Computed values

DFT (PBEsol) run on CrNbN2 in P-6m2, spins alternating (10-11) planes finished: density = 7.657 g/cm³, mean distance to the nearest neighbour = 2.091 Å
PBE+D3(BJ) run on Re2S3Te in P3m1 finished: density = 8.856 g/cm³, mean distance to the nearest neighbour = 2.445 Å, lattice constant a = 3.227 Å, lattice constant c = 12.40 Å, mean distance from the Re site to its first shell of neighbours = 2.380 Å